First-principles data

formula	symmetry	case	theory	remark	E_surf [J/m²]	observed
GeN₂OSi	Cc	(0 1 0) slab, thickness t = 11.2 Å	MACE-MPA-0+D3(BJ) (machine-learned potential)	-	1.94	-
half-Heusler MgPtSb	F-43m	(110) surface, 11.2 Å film	PBE	-	0.84	-
HfOS	P2₁3	(0 0 1) slab, thickness t = 11.3 Å	PBEsol	-	1.65	-
InAlN2	P3m1	(11-20) surface, 8.3 Å film	revPBE+D3(BJ)	doubtful: it includes the strain energy of another functional's geometry	1.75	-
In2GaAs2Sb	Imm2	(010) surface, 12.9 Å film	WC	doubtful: it includes the strain energy of another functional's geometry	0.56	-
BrHSr	P4/nmm	(1 0 0) slab, thickness t = 6.3 Å	PET-OMAD-S (machine-learned potential)	-	0.53	-
rutile O₂Ti	P4₂/mnm	(1 1 0) slab, thickness t = 6.5 Å	PET-MAD-S 1.6 (machine-learned potential)	-	0.52	O2Ti (rutile, P42/mnm): mean surface energy 2.2 J/m² (anhydrous surface)
Al₂As₅Ga₃	Imm2	(1 0 0) slab, thickness t = 6.1 Å	PET-MAD-S 1.6 (machine-learned potential)	-	0.79	-
FeMnNi₂	I4̄m2	(1 0 0) slab, thickness t = 3.5 Å	MACE-MPA-0 (machine-learned potential)	not the ground state	1.94	-
WMo	Imma	(010) surface, 8.9 Å film	r2SCAN	-	3.29	-
MgO₂Zn	R3̄m	(101̄0) slab, thickness t = 4.4 Å	SevenNet-0 (machine-learned potential)	-	1.67	-
NiRu	R3̄m	(101̄0) slab, thickness t = 5.2 Å	r2SCAN	doubtful: it includes the strain energy of another functional's geometry	2.72	-